First-principles data

Calculations on a surface Ru atom (bonded to 9 Ru, and to Hf of the adsorbate; level with the adsorbate-free surface's top heavy atom) beside the adsorbed product of the step Hf(NMe2)4 → Hf(NMe2)3* + NMe2* on Ru(0001) (clean surface) (at a coverage of 0.99/nm²) with RPBE ΔSCF on r2SCAN+rVV10 geometries (remark: its lab check passed, but had no case like this; the product may have lower forms) yield a binding energy of the Ru 3d5/2 photoemission line (zero at the Fermi level, calibrated using one measured line) of 279.55 eV and a Ru 3d5/2 binding energy shift relative to the substrate peak of -0.45 eV.
With RPBE ΔSCF on r2SCAN+rVV10 geometries, we obtain for a surface Ru atom (bonded to 6 Al and 4 Ru, and to 2 C of the adsorbate; 0.2 Å above the adsorbate-free surface's top heavy atom) beside intact adsorbed tricarbonyl(1,3-cyclohexadiene)ruthenium on bare RuAl(110) (coverage 1.00 per nm²) (remark: its lab check passed, but had no case like this; its calibration, in a metal, may not carry over) a binding energy of the Ru 3d5/2 photoemission line (zero at the Fermi level, calibrated using one measured line) of 279.27 eV.